Rb$_{2}$TlAlO$_{4}$ (rubidium thallium aluminum oxide) [I$\bar{4}$] / HSE06 / calculated minimum vertical gap between the valence and conduction bands 3.54 eV / bandgap calculated with spin–orbit coupling (SOC) 3.31 eV / calculated min. direct gap (incl. SOC) 3.53 eV
CdC4N2H4Cl2 [C2/m] / r2SCAN+rVV10 / mean Cd Bader volume 15.4 Å³ / mean C Bader volume 9.6 Å³ / mean N Bader volume 13.6 Å³ / mean H Bader volume 5.6 Å³ / mean Cl Bader volume 30.3 Å³
Ru3CuAl4 [Pmmm] / r2SCAN / elastic stiffness constant C$_{11}$ 345 GPa / elastic stiffness constant C$_{12}$ 131 GPa / elastic stiffness constant C$_{13}$ 119 GPa / elastic stiffness constant C$_{22}$ 357 GPa / elastic stiffness constant C$_{23}$ 117 GPa / elastic stiffness constant C$_{33}$ 339 GPa
AsCu$_{12}$S$_{16}$Sb$_{3}$ [Amm2] / r2SCAN / electronic density of states N(E$_{F}$) with SO coupling 0.09 per eV per atom
LaCuF$_{5}$ (lanthanum copper fluoride) [C2/c] / r2SCAN+U / average Bader charge of La 2.39 e / average Bader charge of Cu 1.47 e / average Bader charge of F -0.77 e
intermetallic FeRh$_{2}$Ir$_{8}$ [C2/m], 193Ir Mössbauer spectrum / r2SCAN / mean IS (vs. metallic Ir) 0.29 mm/s
intermetallic Sc$_{2}$NiIn$_{2}$Sn$_{4}$ [Cmmm] / r2SCAN / real part ε$_{1}$ of the complex permittivity for 633 nm light -1.6 / Im(ε) at 633 nm 21
Hf$_{2}$TaSe$_{6}$ (hafnium tantalum selenide) [C2/m] / r2SCAN+rVV10 / enthalpy of formation -1.3 eV/atom
O$_{8}$Se$_{3}$Sr$_{2}$ [P$\bar{1}$] / r2SCAN shifted to the HSE06 gap / static index of refraction (electronic only) 1.77 / optical permittivity ε$_{opt}$ 3.15 / refractive index at 589 nm 1.80 / static electronic birefringence 0.120 / birefringence value (Δn) at λ = 589 nm 0.135 / Abbe coefficient 36
Rb3As5O9 [P31m] / r2SCAN / energy spacing of the two uppermost valence bands 0.00 eV
intermetallic La$_{12}$Ni$_{5}$Zn [Immm] / r2SCAN / enthalpy of formation -0.2 eV/atom
MgNi$_{4}$O$_{8}$ (magnesium nickel oxide) [R$\bar{3}$m] / r2SCAN+U / average Bader charge of Mg 1.76 e / average Bader charge of Ni 1.48 e / average Bader charge of O -0.96 e